Relaxed structures from a DFT study of Al on Ga's site at the As core of the 30° Shockley partial in GaAs (F-43m)

They can include metastable forms and reference structures, such as a clean host or a free molecule. Learned potentials proposed many of the starting structures, and made any amorphous part.

The defect in the dipole's cell (AlAs288Ga287, charge +2), relaxed in r2SCAN:
576
Lattice="21.4436 -19.6645 0.9696 20.3312 19.6645 -0.8532 0 0 16.0337" pbc="T T T"
As 12.493 9.408 -0.362
Ga 28.723 10.223 -0.287
As 17.193 6.134 -0.186
As 24.15 6.122 -0.154
Ga 19.513 6.941 -0.154
Ga 26.457 6.936 -0.206
As 19.486 9.396 -0.169
As 26.425 9.388 -0.213
Ga 14.826 10.214 -0.236
Ga 21.802 10.206 -0.164
As 14.854 12.676 -0.209
Ga 24.114 13.477 -0.157
As 21.913 2.852 -0.071
Ga 17.258 3.681 -0.118
Ga 24.219 3.669 -0.097
As 21.804 12.663 -0.129
Ga 17.183 13.486 -0.139
As 17.252 15.945 -0.05
As 24.137 15.933 -0.081
Ga 22.027 0.398 0.048
Ga 19.581 16.778 -0.027
As 12.968 -0.455 0.146
Ga 15.214 0.412 0.05
Ga 26.864 -2.86 0.24
Ga 12.989 -2.917 0.288
As 29.295 -6.937 0.403
As 31.643 -3.589 0.396
Ga 10.73 -6.305 0.47
Ga 31.623 -6.071 0.496
As 10.757 -3.895 0.477
As 8.392 -7.007 0.593
Ga 6.101 -2.898 0.716
Ga 33.996 -2.813 0.859
As 6.139 -0.424 0.856
Ga 3.903 0.447 0.964
As 41.225 -0.422 1.098
Ga 38.935 0.412 1.164
As 4.219 2.888 1.202
As 34.164 -0.371 1.288
Ga 6.582 3.69 1.265
As 6.637 6.147 1.369
Ga 34.49 3.746 1.506
As 34.529 6.188 1.542
Ga 8.982 6.932 1.557
Ga 11.327 10.253 1.617
As 11.42 2.814 1.673
As 32.192 2.989 1.68
As 13.687 6.132 1.72
Ga 29.91 6.995 1.674
As 29.892 9.434 1.694
As 9.579 -0.625 1.771
Ga 13.739 3.677 1.795
As 27.622 6.133 1.791
Ga 16.015 6.945 1.803
As 15.998 9.403 1.781
As 22.959 9.39 1.837
Ga 18.322 10.212 1.832
Ga 25.269 10.2 1.8
As 25.261 12.653 1.83
As 18.431 2.857 1.91
As 25.383 2.855 1.912
Ga 20.744 3.67 1.92
Ga 27.682 3.677 1.853
As 20.677 6.124 1.859
Ga 22.99 6.935 1.85
As 18.338 12.671 1.868
Ga 20.657 13.487 1.885
As 23.22 -0.419 2.05
As 30.044 -0.413 1.956
Ga 25.522 0.401 2.012
As 20.71 15.945 1.971
Ga 23.025 16.776 1.951
As 16.275 -0.415 2.114
Al 11.759 0.404 2.072
Ga 18.574 0.407 2.071
As 18.73 -16.788 2.21
Ga 21.041 -15.955 2.173
As 21.045 -3.684 2.192
Ga 16.409 -2.868 2.218
Ga 23.359 -2.872 2.194
As 21.109 -13.5 2.255
Ga 16.5 -12.669 2.315
Ga 23.429 -12.682 2.262
As 16.505 -10.219 2.339
As 23.452 -10.225 2.292
Ga 18.814 -9.405 2.294
Ga 25.778 -9.413 2.335
As 18.792 -6.951 2.277
As 25.77 -6.956 2.309
Ga 21.105 -6.138 2.26
As 14.116 -3.704 2.309
As 28.053 -3.68 2.287
Ga 30.374 -2.825 2.323
Ga 14.157 -6.158 2.354
Ga 28.095 -6.137 2.38
Ga 9.554 -3.014 2.409
Ga 32.169 0.65 2.386
As 30.449 -10.257 2.485
Ga 11.877 -9.442 2.469
As 11.862 -6.999 2.496
As 32.792 -6.935 2.535
Ga 7.232 -6.202 2.612
As 7.248 -3.758 2.667
Ga 7.49 0.414 2.745
Ga 35.132 -6.153 2.754
As 35.19 -3.693 2.843
Ga 37.543 -2.892 2.93
As 2.833 -0.423 2.973
Ga 0.55 0.423 3.036
As 37.79 -0.437 3.149
Ga 35.505 0.365 3.256
As 7.794 2.828 3.257
As 35.618 2.854 3.465
Ga 10.169 3.59 3.606
As 10.162 6.074 3.594
Ga 33.381 6.988 3.565
As 12.493 9.406 3.648
Ga 31.087 3.845 3.693
As 31.052 6.259 3.683
Ga 12.491 6.931 3.699
Ga 28.736 10.223 3.718
As 14.923 2.853 3.844
As 28.843 2.858 3.845
As 17.187 6.126 3.824
Ga 26.464 6.947 3.8
As 19.487 9.395 3.839
As 26.431 9.399 3.794
Ga 14.823 10.218 3.773
Ga 21.804 10.209 3.845
As 14.845 12.683 3.803
As 21.917 2.854 3.934
Ga 17.25 3.67 3.894
Ga 24.22 3.67 3.91
As 24.158 6.125 3.852
Ga 19.508 6.938 3.855
As 21.815 12.668 3.878
Ga 17.175 13.487 3.874
Ga 24.128 13.487 3.851
As 24.18 15.948 3.925
Ga 22.062 0.402 4.044
Ga 28.916 0.376 3.981
As 17.233 15.946 3.97
Ga 19.56 16.775 3.987
As 19.766 -0.417 4.065
As 26.629 -0.423 4.059
Ga 15.052 0.407 4.089
As 22.184 -16.781 4.173
Ga 17.577 -15.963 4.229
Ga 24.513 -15.949 4.182
As 17.578 -3.689 4.219
As 24.533 -3.69 4.222
Ga 19.881 -2.87 4.187
As 12.724 -0.438 4.197
As 17.642 -13.504 4.304
As 24.586 -13.495 4.27
Ga 19.952 -12.682 4.266
Ga 26.918 -12.682 4.333
As 19.969 -10.225 4.296
Ga 22.286 -9.409 4.292
As 15.329 -6.964 4.343
As 22.269 -6.954 4.274
Ga 17.633 -6.142 4.282
Ga 24.59 -6.145 4.298
Ga 12.941 -2.886 4.303
Ga 26.852 -2.869 4.256
As 13.051 -10.241 4.441
As 26.952 -10.221 4.353
Ga 15.351 -9.413 4.354
As 29.299 -6.933 4.41
As 31.66 -3.586 4.401
Ga 29.286 -9.406 4.461
Ga 10.671 -6.143 4.488
Ga 31.629 -6.069 4.501
As 10.637 -3.664 4.501
As 8.383 -6.994 4.601
Ga 6.169 -2.902 4.718
As 6.414 -0.438 4.817
Ga 34.038 -2.849 4.853
Ga 4.091 0.42 4.936
Ga 32.253 0.646 4.869
As 41.153 -0.424 5.128
Ga 38.864 0.416 5.207
As 4.249 2.876 5.2
As 34.379 -0.436 5.284
Ga 6.598 3.68 5.258
As 6.647 6.141 5.366
Ga 34.511 3.751 5.485
As 32.229 2.971 5.644
As 34.537 6.191 5.55
Ga 8.987 6.931 5.559
Ga 11.327 10.254 5.625
As 11.384 2.786 5.713
As 13.675 6.114 5.733
Ga 29.904 7.003 5.712
As 29.89 9.44 5.714
Ga 13.721 3.65 5.814
Ga 27.673 3.682 5.831
As 27.617 6.137 5.799
Ga 16.006 6.935 5.812
As 15.995 9.395 5.787
As 22.958 9.388 5.845
Ga 18.32 10.207 5.839
Ga 25.268 10.196 5.81
As 25.256 12.647 5.844
As 18.436 2.858 5.916
As 25.376 2.854 5.921
Ga 20.748 3.67 5.927
As 20.679 6.124 5.865
Ga 22.992 6.934 5.855
As 18.34 12.666 5.873
Ga 20.659 13.486 5.888
Ga 23.033 16.782 5.944
As 30.243 -0.356 5.952
Ga 18.593 0.408 6.042
Ga 25.485 0.4 6.05
As 20.717 15.945 5.969
As 16.301 -0.42 6.061
As 23.193 -0.422 6.077
As 18.716 -16.786 6.223
Ga 21.031 -15.952 6.185
As 21.041 -3.685 6.207
Ga 16.411 -2.873 6.211
Ga 23.354 -2.874 6.207
As 21.104 -13.498 6.265
Ga 16.506 -12.666 6.321
Ga 23.424 -12.674 6.272
As 23.453 -10.218 6.301
Ga 18.815 -9.404 6.305
Ga 25.78 -9.406 6.345
As 18.79 -6.951 6.291
As 25.778 -6.946 6.317
Ga 14.162 -6.163 6.348
Ga 21.103 -6.14 6.272
As 14.119 -3.71 6.287
As 28.077 -3.661 6.291
Ga 30.403 -2.789 6.322
Ga 11.629 0.384 6.275
As 16.507 -10.216 6.352
Ga 11.877 -9.445 6.444
As 11.865 -7.004 6.438
Ga 28.107 -6.123 6.387
As 30.451 -10.258 6.49
As 32.789 -6.934 6.546
Ga 7.227 -6.214 6.631
Ga 9.523 -3.008 6.625
As 7.224 -3.773 6.713
Ga 35.127 -6.151 6.774
As 35.175 -3.69 6.879
As 2.872 -0.415 6.912
Ga 7.352 0.438 6.945
Ga 37.523 -2.88 6.952
Ga 0.582 0.424 6.992
As 37.706 -0.419 7.206
As 9.517 -0.614 7.254
Ga 35.408 0.44 7.344
As 7.757 2.856 7.286
As 35.6 2.898 7.485
Ga 10.148 3.606 7.63
As 10.153 6.084 7.605
Ga 33.373 6.993 7.571
Ga 31.089 3.726 7.68
As 31.071 6.178 7.681
Ga 12.487 6.934 7.707
As 12.493 9.407 7.655
Ga 28.723 10.223 7.729
As 28.816 2.882 7.843
As 17.193 6.134 7.831
Ga 26.457 6.935 7.811
As 19.486 9.396 7.848
As 26.425 9.388 7.804
Ga 14.826 10.213 7.781
As 14.854 12.676 7.808
Ga 29.002 0.437 7.916
As 14.946 2.853 7.851
As 21.913 2.852 7.945
Ga 17.259 3.682 7.899
Ga 24.219 3.669 7.92
As 24.15 6.122 7.863
Ga 19.513 6.941 7.862
Ga 21.802 10.206 7.853
As 21.804 12.663 7.888
Ga 17.183 13.486 7.878
Ga 24.114 13.477 7.86
As 24.137 15.933 7.936
As 26.701 -0.411 8.036
As 17.252 15.945 7.967
Ga 19.581 16.778 7.99
As 19.724 -0.415 8.083
Ga 15.214 0.414 8.071
Ga 22.027 0.398 8.064
As 22.193 -16.781 8.172
Ga 17.577 -15.958 8.245
Ga 24.522 -15.952 8.179
As 17.562 -3.684 8.23
As 24.543 -3.683 8.228
Ga 19.868 -2.868 8.197
As 12.969 -0.456 8.163
As 17.641 -13.501 8.315
As 24.589 -13.497 8.27
Ga 19.952 -12.68 8.277
Ga 26.924 -12.692 8.334
As 19.972 -10.224 8.305
Ga 22.289 -9.407 8.302
As 22.275 -6.951 8.282
Ga 17.621 -6.139 8.293
Ga 24.596 -6.139 8.305
Ga 12.988 -2.917 8.306
Ga 26.864 -2.86 8.257
As 13.03 -10.222 8.45
As 26.953 -10.229 8.359
Ga 15.34 -9.412 8.364
As 15.314 -6.959 8.355
As 29.295 -6.937 8.419
As 31.642 -3.589 8.413
Ga 29.285 -9.411 8.468
Ga 10.73 -6.306 8.487
Ga 31.623 -6.071 8.512
As 10.757 -3.896 8.493
As 8.392 -7.008 8.61
Ga 6.1 -2.899 8.733
Ga 33.996 -2.813 8.875
As 6.141 -0.425 8.874
Ga 3.904 0.446 8.982
As 41.225 -0.422 9.115
Ga 38.935 0.412 9.181
As 4.22 2.888 9.219
As 34.164 -0.371 9.305
Ga 6.582 3.691 9.282
As 6.637 6.147 9.386
Ga 34.49 3.746 9.523
As 34.529 6.188 9.559
Ga 8.982 6.931 9.574
Ga 11.327 10.253 9.634
As 11.426 2.81 9.699
As 32.192 2.989 9.696
As 13.687 6.131 9.737
Ga 29.91 6.995 9.691
As 29.892 9.434 9.711
As 9.582 -0.621 9.781
Ga 13.741 3.675 9.814
As 27.622 6.133 9.807
Ga 16.014 6.945 9.82
As 15.998 9.403 9.798
Ga 18.322 10.212 9.849
Ga 25.269 10.201 9.817
As 25.262 12.654 9.846
As 18.432 2.858 9.927
As 25.383 2.855 9.929
Ga 20.744 3.671 9.937
Ga 27.682 3.677 9.869
As 20.677 6.125 9.876
Ga 22.99 6.935 9.867
As 22.959 9.39 9.854
As 18.338 12.671 9.885
Ga 20.657 13.487 9.902
As 30.044 -0.413 9.973
Ga 25.522 0.401 10.028
As 20.71 15.945 9.988
Ga 23.026 16.776 9.968
As 16.277 -0.415 10.131
As 23.22 -0.419 10.066
Ga 11.764 0.398 10.095
Ga 18.575 0.408 10.088
As 18.73 -16.788 10.227
Ga 21.041 -15.955 10.19
As 21.045 -3.684 10.209
Ga 16.41 -2.868 10.236
Ga 23.359 -2.872 10.211
As 21.109 -13.5 10.272
Ga 16.5 -12.669 10.332
Ga 23.429 -12.682 10.279
As 23.452 -10.225 10.309
Ga 18.814 -9.405 10.311
As 18.792 -6.951 10.294
As 25.769 -6.956 10.325
Ga 21.105 -6.138 10.277
As 14.116 -3.704 10.326
As 28.053 -3.68 10.303
Ga 30.374 -2.825 10.34
As 16.505 -10.219 10.356
Ga 25.777 -9.413 10.351
Ga 14.157 -6.158 10.371
Ga 28.095 -6.137 10.397
Ga 9.557 -3.009 10.424
Ga 32.169 0.65 10.403
As 30.449 -10.257 10.501
Ga 11.877 -9.442 10.486
As 11.862 -6.999 10.513
As 32.792 -6.935 10.552
Ga 7.234 -6.201 10.629
As 7.25 -3.756 10.683
Ga 35.132 -6.153 10.77
Ga 7.494 0.417 10.761
As 35.19 -3.693 10.86
Ga 37.543 -2.892 10.947
As 2.834 -0.423 10.99
Ga 0.55 0.423 11.053
As 37.79 -0.437 11.166
Ga 35.505 0.365 11.272
As 7.795 2.83 11.274
As 35.618 2.854 11.482
Ga 10.17 3.589 11.625
As 10.162 6.074 11.611
Ga 33.381 6.988 11.582
Ga 31.087 3.845 11.709
As 31.052 6.259 11.699
Ga 12.491 6.931 11.715
As 12.493 9.406 11.665
Ga 28.737 10.223 11.735
As 17.187 6.127 11.841
Ga 26.465 6.947 11.816
As 26.431 9.399 11.811
Ga 14.823 10.218 11.79
As 14.845 12.683 11.82
As 14.925 2.855 11.862
As 28.843 2.858 11.862
Ga 17.251 3.671 11.911
Ga 24.221 3.67 11.927
As 24.158 6.125 11.869
Ga 19.509 6.938 11.872
As 19.487 9.395 11.856
Ga 21.805 10.209 11.861
As 21.815 12.669 11.895
Ga 17.175 13.487 11.891
Ga 24.129 13.487 11.867
As 24.182 15.948 11.942
Ga 28.916 0.377 11.998
As 21.917 2.854 11.951
As 17.233 15.946 11.987
Ga 19.56 16.775 12.004
As 19.767 -0.416 12.082
As 26.629 -0.423 12.076
Ga 15.056 0.411 12.105
Ga 22.063 0.402 12.061
As 22.184 -16.781 12.19
Ga 17.577 -15.963 12.246
Ga 24.514 -15.949 12.199
As 17.579 -3.689 12.236
As 24.533 -3.69 12.239
Ga 19.881 -2.87 12.204
As 12.732 -0.434 12.216
As 17.642 -13.504 12.321
As 24.586 -13.495 12.287
Ga 19.952 -12.682 12.283
Ga 26.918 -12.682 12.349
As 19.969 -10.225 12.313
Ga 22.286 -9.409 12.309
As 22.269 -6.954 12.291
Ga 17.634 -6.142 12.299
Ga 24.59 -6.145 12.315
Ga 12.94 -2.883 12.318
Ga 26.852 -2.869 12.273
As 26.952 -10.221 12.369
Ga 15.351 -9.413 12.371
As 15.329 -6.964 12.36
As 29.299 -6.933 12.427
As 31.66 -3.586 12.417
As 13.051 -10.241 12.458
Ga 29.286 -9.406 12.478
Ga 10.671 -6.141 12.504
Ga 31.629 -6.069 12.518
As 10.637 -3.662 12.517
As 8.383 -6.993 12.618
Ga 6.171 -2.901 12.735
As 6.417 -0.437 12.832
Ga 34.038 -2.849 12.87
Ga 32.253 0.646 12.886
Ga 4.093 0.42 12.953
As 41.153 -0.424 13.145
Ga 38.864 0.416 13.223
As 4.249 2.876 13.218
As 34.379 -0.436 13.301
Ga 6.597 3.681 13.275
As 6.647 6.142 13.382
Ga 34.511 3.751 13.501
As 34.537 6.191 13.567
Ga 8.986 6.934 13.574
Ga 11.327 10.255 13.641
As 11.384 2.787 13.73
As 32.229 2.971 13.66
As 13.675 6.115 13.75
Ga 29.904 7.003 13.729
As 29.89 9.44 13.731
Ga 13.722 3.651 13.831
Ga 27.673 3.682 13.848
As 27.618 6.137 13.816
Ga 16.006 6.935 13.828
As 15.995 9.396 13.804
Ga 25.268 10.196 13.826
As 18.437 2.858 13.933
As 25.377 2.854 13.938
Ga 20.748 3.671 13.944
As 20.68 6.124 13.882
Ga 22.992 6.934 13.872
As 22.958 9.388 13.862
Ga 18.321 10.207 13.856
As 25.256 12.648 13.861
As 18.34 12.666 13.889
Ga 20.66 13.486 13.905
As 30.243 -0.356 13.969
As 20.717 15.945 13.986
Ga 23.033 16.782 13.961
As 16.304 -0.421 14.076
As 23.193 -0.422 14.094
Ga 18.595 0.408 14.059
Ga 25.485 0.4 14.067
As 18.716 -16.786 14.24
Ga 21.032 -15.952 14.202
As 21.041 -3.685 14.224
Ga 16.411 -2.874 14.228
Ga 23.354 -2.874 14.224
As 21.104 -13.498 14.282
Ga 16.506 -12.666 14.338
Ga 23.424 -12.674 14.289
As 23.453 -10.218 14.317
Ga 18.815 -9.404 14.322
As 18.79 -6.951 14.308
As 25.778 -6.946 14.333
Ga 21.103 -6.14 14.289
As 14.119 -3.71 14.303
As 28.077 -3.661 14.308
Ga 30.403 -2.789 14.339
Ga 11.627 0.386 14.29
As 16.507 -10.216 14.369
Ga 25.78 -9.405 14.362
Ga 14.162 -6.162 14.365
Ga 28.107 -6.123 14.404
As 30.45 -10.256 14.506
Ga 11.877 -9.445 14.46
As 11.865 -7.003 14.454
As 32.789 -6.934 14.563
Ga 7.228 -6.213 14.647
Ga 9.524 -3.008 14.642
As 7.225 -3.773 14.729
Ga 35.127 -6.151 14.791
As 35.175 -3.69 14.896
As 2.872 -0.415 14.928
Ga 37.523 -2.88 14.968
Ga 0.583 0.424 15.008
Ga 7.352 0.439 14.962
As 37.707 -0.419 15.222
As 9.516 -0.614 15.275
As 7.758 2.858 15.303
Ga 35.408 0.44 15.361
As 35.6 2.898 15.502
Ga 10.147 3.615 15.643
As 10.152 6.09 15.62
Ga 33.373 6.993 15.588
Ga 31.089 3.727 15.696
As 31.071 6.178 15.698
Ga 12.487 6.935 15.724
Ga 29.002 0.437 15.933
As 14.946 2.852 15.868
As 28.816 2.882 15.86
As 19.724 -0.415 16.1
As 26.701 -0.411 16.053
As 22.193 -16.781 16.189
Ga 24.522 -15.951 16.196
As 17.562 -3.684 16.247
As 24.543 -3.683 16.245
Ga 19.868 -2.868 16.214
Ga 17.577 -15.958 16.262
As 17.641 -13.501 16.332
As 24.589 -13.497 16.287
Ga 19.952 -12.68 16.294
As 19.972 -10.224 16.322
Ga 22.289 -9.407 16.319
As 22.275 -6.951 16.299
Ga 17.621 -6.14 16.31
Ga 24.596 -6.139 16.322
Ga 26.924 -12.692 16.351
As 26.953 -10.228 16.376
Ga 15.339 -9.412 16.381
As 15.314 -6.959 16.372
As 13.03 -10.222 16.466
Ga 29.285 -9.41 16.485
